Calculated properties

With r2SCAN meta-GGA, we obtain for MgCdZn4O6 [P3] (-3% biaxial strain in the (0001) plane) an energy relative to the unstrained cell of 14.81 meV/atom and a mean in-plane stress, positive in tension of -6.244 GPa.
With r2SCAN meta-GGA, we obtain for ZrTiFe2Ir2Ga2 [I-4] a density of states within about 0.4 eV of the Fermi level of 0.441 states/eV per atom and an energy relative to the P-4m2 order with 100% unlike pairs of 126.8 meV/atom.
Calculations on hexagonal Al1 Ta1 Ti1 [No. 194] with WC yield a density of states within about 0.2 eV of the Fermi level of 0.412 states/eV per atom, a shear modulus (Hill average) of 88.20 GPa, a Young's modulus (Hill average) of 222.6 GPa, an elastic constant C11 of 284.7 GPa, an elastic constant C12 of 107.9 GPa and an elastic constant C13 of 69.42 GPa.
Calculations on tetragonal Au1 Nb8 [No. 139] ((001) in-plane biaxial strain of +1%) with GFN1-xTB (tight binding) yield an energy relative to the unstrained cell of 1.371 meV/atom and a mean in-plane stress, positive in tension of 1.017 GPa.
Calculations on orthorhombic B4 Co1 Fe4 Ni3 [No. 38] with r2SCAN meta-GGA yield a lattice constant a of 7.174 Å, a lattice constant b of 4.163 Å, a lattice constant c of 7.120 Å, a density of 7.834 g/cm³ and a mean distance to the nearest neighbour of 2.114 Å.
With DFT-LDA, we obtain for trigonal Pt2 S8 V1 Zr1 [No. 156] (pressurized to 1.5 GPa) a density of states within about 0.4 eV of the Fermi level of 0.315 states/eV per atom, a spin polarisation near the Fermi level of 54.58 % and a largest spin moment on one atom of 1.253 μB.
With PBEsol+SOC, we obtain for Fe [Fm-3m] (spins up-up-down-down) a net magnetic moment of 0.00 μB/atom. When Fe (Im-3m) is measured, the saturation moment per atom is 2.22 μB (bulk).
With HSEsol, we obtain for cubic Co1 Cu4 Nb1 [No. 216] ((001) in-plane biaxial strain of +3%) a calculated band gap of 0.00 eV.
With r2SCAN meta-GGA, we obtain for cubic Fe1 Ga1 Mn1 V1 [No. 215] (remark: doubtful: the cell isn't fully relaxed) a formation energy of -0.16 eV/atom.
Calculations on LaBiH2I4 [C2/m] with rVV10 yield a formation energy of -0.96 eV/atom.
Calculations on orthorhombic B2 Fe1 W1 [No. 62] (+2% uniaxial deformation along [001]) with r2SCAN meta-GGA yield a volume of 9.2 Å³/atom.
With HSE06+D3, we obtain for monoclinic C₁₄H₁₀Br₂ [No. 14] (pressurized to 1.5 GPa) (remark: doubtful: the result may have an error that comes from the set-up or the analysis) a mean electron effective mass of 2.25 m_e.